amorphous SiO2 with 4.1 OH per nm², reaction Mo(CO)6 → Mo(CO)5* + CO at a full inhibitor layer of CF3COOH (bound by CF3COOH + OH* → C2O2F3* + H2O; 3.4 per nm²), 1.45 nm² cell, gas at 10 Pa
functional: transition-state theory on optB88-vdW//r2SCAN+rVV10
remark: not checked against measurements; an unconfirmed saddle; one patch of a glass that a learned potential made; the slab has a lower form; with estimated vibrations
log10 k_fwd (k_fwd in s⁻¹, adsorbed reactant) at 250 °C: -3.2